Simulation summary

Calculations on an O vacancy with one H 4.0 Å away (charge 0; as H on metal; the missing O was bonded to 4 Zn; the metals nearest to the vacant site are Zn at 1.7 Å, Zn at 1.9 Å, Zn at 2.0 Å, In at 2.5 Å and Zn at 3.2 Å) in amorphous In-Ga-Zn-O (In:Ga:Zn = 5:1:6) with r²SCAN (remark: not checked against measurements; a learned potential made the glass; it may ionize in a larger cell; this form is never the stable one in HSE06) yield a root-mean-square width of the entire electron spin resonance spectrum arising from indium, gallium and hydrogen hyperfine interactions of 24.2 mT, a standard deviation of the complete electron paramagnetic resonance line shape from hyperfine coupling to all indium, gallium and hydrogen nuclei but the single largest contributor of 18.8 mT and a spin-density participation ratio normalised to a cell of about 160 atoms of 0.089.

With r²SCAN, we obtain for an O vacancy with one H 3.3 Å away (charge 0; as H on metal; the missing O was bonded to 1 Ga and 3 Zn; the metals nearest to the vacant site are Ga at 1.7 Å, In at 1.9 Å, Zn at 2.2 Å, Ga at 3.3 Å and In at 3.8 Å) in amorphous In-Ga-Zn oxide (In:Ga:Zn = 3:2:1) (remark: not checked against measurements; a learned potential made the glass; this form is never the stable one in HSE06) a root-mean-square width of the entire electron spin resonance spectrum arising from indium, gallium and hydrogen hyperfine interactions of 163.2 mT, a standard deviation of the complete electron paramagnetic resonance line shape from hyperfine coupling to all indium, gallium and hydrogen nuclei but the single largest contributor of 35.0 mT and a spin-density participation ratio normalised to a cell of about 170 atoms of 0.052.

Calculations on an O vacancy holding one H (charge 0; with one electron trapped on metals) in amorphous InGaZnO4 of low density (5.24 g/cm³) with HSE06 on r2SCAN geometries (remark: not checked against measurements; a learned potential made the glass; such forms are almost never the stable ones; some sites may ionize in a larger cell; some sites aren't minima in HSE06; some sites have a separate and much higher structure than the next lower charge's) yield a SD of the complete ESR hyperfine pattern from In, Ga and H (29-site average) of 359.3 mT, a SD of the complete ESR hyperfine pattern from In, Ga and H (minimum of 29 sites) of 43.1 mT, a SD of the complete ESR hyperfine pattern from In, Ga and H (maximum of 29 sites) of 754.6 mT and a standard deviation (1σ) across 29 sites of the overall rms ESR linewidth from In, Ga and H hyperfine coupling of 264.3 mT.

Calculations on an O vacancy with one H 4.0 Å away (charge 0; as H on metal; the missing O was bonded to 2 In and 2 Zn; the metals nearest to the vacant site are Ga at 1.8 Å, In at 2.0 Å, Zn at 2.1 Å, Zn at 2.8 Å and Zn at 3.3 Å) in amorphous In-Ga-Zn-O (In:Ga:Zn = 1:1:2) with r²SCAN (remark: not checked against measurements; a learned potential made the glass; this form is never the stable one in HSE06) yield a root-mean-square width of the entire electron spin resonance spectrum arising from indium, gallium and hydrogen hyperfine interactions of 75.0 mT, a standard deviation of the complete electron paramagnetic resonance line shape from hyperfine coupling to all indium, gallium and hydrogen nuclei but the single largest contributor of 33.4 mT and a spin-density participation ratio normalised to a cell of about 160 atoms of 0.065.

Calculations on an O vacancy with two H 2.4 and 2.7 Å away (charge +1; as H2; the missing O was bonded to 1 In, 1 Ga and 1 Zn; the metals nearest to the vacant site are Ga at 2.0 Å, Zn at 2.0 Å, In at 2.9 Å, Ga at 3.1 Å and Ga at 3.2 Å) in amorphous In-Ga-Zn oxide (In:Ga:Zn = 1:2:1) with r²SCAN (remark: not checked against measurements; a learned potential made the glass; this form is never the stable one in HSE06) yield a root-mean-square width of the entire electron spin resonance spectrum arising from indium, gallium and hydrogen hyperfine interactions of 82.4 mT, a standard deviation of the complete electron paramagnetic resonance line shape from hyperfine coupling to all indium, gallium and hydrogen nuclei but the single largest contributor of 12.8 mT and a spin-density participation ratio normalised to a cell of about 170 atoms of 0.032.

With LAK on r2SCAN geometries, we obtain for an O vacancy with one H 2.5 Å away (charge 0; as H on metal; the missing O was bonded to 2 Ga and 1 Zn; the metals nearest to the vacant site are Ga at 1.7 Å, Ga at 1.8 Å, Zn at 2.4 Å, Ga at 2.9 Å and Ga at 3.1 Å) in amorphous Ga-Zn mixed oxide with a molar Ga-to-Zn ratio of 5:1 (remark: not checked against measurements; a learned potential made the glass; this form is never the stable one in HSE06) a root-mean-square width of the entire electron spin resonance spectrum arising from indium, gallium and hydrogen hyperfine interactions of 50.1 mT, a standard deviation of the complete electron paramagnetic resonance line shape from hyperfine coupling to all indium, gallium and hydrogen nuclei but the single largest contributor of 20.0 mT and a spin-density participation ratio normalised to a cell of about 170 atoms of 0.045.

With HSE06 on r2SCAN geometries, we obtain for an O vacancy (charge +1; the missing O was bonded to 2 Ga and 1 Zn; nearest metals Ga at 1.6 Å, Zn at 1.8 Å, Ga at 3.1 Å, Zn at 3.3 Å and Ga at 3.5 Å) in amorphous Ga-Zn oxide (Ga:Zn = 2:1) (remark: not checked against measurements; a learned potential made the glass; this form is never the stable one in HSE06) a root-mean-square width of the entire electron spin resonance spectrum arising from indium, gallium and hydrogen hyperfine interactions of 93.5 mT, a standard deviation of the complete electron paramagnetic resonance line shape from hyperfine coupling to all indium, gallium and hydrogen nuclei but the single largest contributor of 3.9 mT and a spin-density participation ratio normalised to a cell of about 170 atoms of 0.030.

With LAK on r2SCAN geometries, we obtain for an O vacancy with one H 2.1 Å away (charge 0; as H on metal; the missing O was bonded to 3 Ga; the metals nearest to the vacant site are Ga at 1.7 Å, Ga at 2.2 Å, Ga at 2.4 Å, Ga at 3.2 Å and Ga at 3.4 Å) in amorphous In-Ga oxide (In:Ga = 1:5) (remark: not checked against measurements; a learned potential made the glass; this form is never the stable one in HSE06) a root-mean-square width of the entire electron spin resonance spectrum arising from indium, gallium and hydrogen hyperfine interactions of 161.6 mT, a standard deviation of the complete electron paramagnetic resonance line shape from hyperfine coupling to all indium, gallium and hydrogen nuclei but the single largest contributor of 4.4 mT and a spin-density participation ratio normalised to a cell of about 180 atoms of 0.019.

Calculations on an O vacancy holding one H (charge 0; as H on metal; the missing O was bonded to 4 Zn; nearest metals Zn at 2.0 Å, Zn at 2.0 Å, Zn at 2.1 Å, Zn at 2.3 Å and Zn at 3.5 Å) in amorphous Ga-Zn mixed oxide with a molar Ga-to-Zn ratio of 1:5 with LAK on r2SCAN geometries (remark: not checked against measurements; a learned potential made the glass; it may ionize in a larger cell; this form is never the stable one in HSE06) yield a root-mean-square width of the entire electron spin resonance spectrum arising from indium, gallium and hydrogen hyperfine interactions of 1.4 mT, a standard deviation of the complete electron paramagnetic resonance line shape from hyperfine coupling to all indium, gallium and hydrogen nuclei but the single largest contributor of 0.7 mT and a spin-density participation ratio normalised to a cell of about 150 atoms of 0.053.

With r²SCAN, we obtain for an O vacancy with one H 2.4 Å away (charge 0; as H on metal; the missing O was bonded to 2 In and 1 Ga; the metals nearest to the vacant site are Ga at 1.7 Å, In at 2.0 Å, In at 2.6 Å, In at 3.1 Å and Ga at 3.5 Å) in amorphous In-Ga mixed oxide with a molar In-to-Ga ratio of 1:2 (remark: not checked against measurements; a learned potential made the glass; this form is never the stable one in HSE06) a root-mean-square width of the entire electron spin resonance spectrum arising from indium, gallium and hydrogen hyperfine interactions of 133.0 mT, a standard deviation of the complete electron paramagnetic resonance line shape from hyperfine coupling to all indium, gallium and hydrogen nuclei but the single largest contributor of 20.0 mT and a spin-density participation ratio normalised to a cell of about 180 atoms of 0.026.

With HSE06 on r2SCAN geometries, we obtain for an O vacancy holding one H (charge 0; with one electron trapped on metals) in amorphous In-Ga-Zn-O (In:Ga:Zn = 2:3:1) (remark: not checked against measurements; a learned potential made the glass; such forms are almost never the stable ones; some sites may ionize in a larger cell; some sites aren't minima in HSE06; some sites have a separate and much higher structure than the next lower charge's) a SD of the complete ESR hyperfine pattern from In, Ga and H (22-site average) of 256.0 mT, a SD of the complete ESR hyperfine pattern from In, Ga and H (minimum of 22 sites) of 65.4 mT, a SD of the complete ESR hyperfine pattern from In, Ga and H (maximum of 22 sites) of 845.2 mT and a standard deviation (1σ) across 22 sites of the overall rms ESR linewidth from In, Ga and H hyperfine coupling of 208.6 mT.

Calculations on an O vacancy with one H 2.5 Å away (charge 0; as H on metal; the missing O was bonded to 3 In and 1 Zn; the metals nearest to the vacant site are In at 2.0 Å, In at 2.4 Å, In at 2.5 Å, In at 2.5 Å and Zn at 3.7 Å) in amorphous In-Zn mixed oxide with a molar In-to-Zn ratio of 5:1 with LAK on r2SCAN geometries (remark: not checked against measurements; a learned potential made the glass; it may ionize in a larger cell; this form is never the stable one in HSE06) yield a root-mean-square width of the entire electron spin resonance spectrum arising from indium, gallium and hydrogen hyperfine interactions of 359.3 mT, a standard deviation of the complete electron paramagnetic resonance line shape from hyperfine coupling to all indium, gallium and hydrogen nuclei but the single largest contributor of 12.5 mT and a spin-density participation ratio normalised to a cell of about 170 atoms of 0.037.